| Formula | Symmetry | Case | Method | Remark | Result |
|---|---|---|---|---|---|
| HfZrTaSi6 | P2 | Pb substituting for Ta, 1 in 4 | r²SCAN+SOC | - | density of states within about 0.4 eV of the Fermi level 0.295 states/eV per atom |
| tin germanide SnGe4 | Cm | neutral Ge-site vacancy (site 6 of 8), 30 atoms per supercell | r²SCAN+rVV10 | - | density of states within about 0.4 eV of the Fermi level 0.186 states/eV per atom |
| Cu9SbAs2S12 | I-42m | - | LDA | - | density of states within about 0.4 eV of the Fermi level 0.264 states/eV per atom |
| intermetallic Ti2TaMoAl8 | Pmm2 | Hg replacing Al (site 3 of 8), 1 in every 16 substituted | BEEF-vdW | - | density of states within about 0.4 eV of the Fermi level 0.535 states/eV per atom |
| Ti3AgCu4 | Pmm2 | - | GGA-PBEsol | - | density of states within about 0.4 eV of the Fermi level 0.801 states/eV per atom |
| B1 ZrC | - | Cd replacing Zr, 6.25% Cd-doped | GGA-PBEsol | - | density of states within about 0.4 eV of the Fermi level 0.248 states/eV per atom |
| intermetallic TaTi2NbAl4 | I4/mmm | - | HSE06 | - | density of states within about 0.4 eV of the Fermi level 0.469 states/eV per atom |
| intermetallic Ni3Zn4 | P63/m | neutral C interstitial defect, 28 atoms per supercell | BEEF-vdW | - | density of states within about 0.4 eV of the Fermi level 0.470 states/eV per atom |
| barium tin antimonide BaSn4Sb2 | R-3m | - | HSE06 | doubtful | density of states within about 0.4 eV of the Fermi level 0.484 states/eV per atom |
| L12 Fe3Ga | - | Nb replacing Ga, 1 in every 8 substituted | GGA-PBEsol | - | density of states within about 0.4 eV of the Fermi level 0.777 states/eV per atom; spin polarisation near the Fermi level -30.18 %; net spin moment of the cell 52.53 μB; largest spin moment on one atom 2.280 μB |
| CaAl3Ge | P1 | - | GGA-PBEsol | - | density of states within about 0.4 eV of the Fermi level 0.420 states/eV per atom; shear modulus (Hill average) 7.84 GPa; Young's modulus (Hill average) 22.51 GPa; Poisson's ratio (Hill average) 0.436 |
| Nb2SiSTe | P3m1 | - | LDA | - | density of states within about 0.4 eV of the Fermi level 0.401 states/eV per atom |
| intermetallic Zr2NiPdBi2 | Pmm2 | - | rev-vdW-DF2 | - | density of states within about 0.4 eV of the Fermi level 0.743 states/eV per atom; energy of mixing from ZrNiBi and ZrPdBi in the Pmma structure 16.05 meV/atom |
| silver zinc antimonide Ag5ZnSb | P4/mmm | In replacing Zn, 25% In-doped | GGA-PBEsol | doubtful | density of states within about 0.4 eV of the Fermi level 0.325 states/eV per atom |
| intermetallic Ti3Al | I4/mmm | neutral Al-site vacancy, 36 atoms per supercell | HISS | - | density of states within about 0.4 eV of the Fermi level 0.642 states/eV per atom |
| scandium rhodium cobalt carbide ScRh2CoC | P4/mmm | Ni replacing Co, 1 in every 6 substituted | GGA-PBEsol | - | density of states within about 0.4 eV of the Fermi level 0.409 states/eV per atom |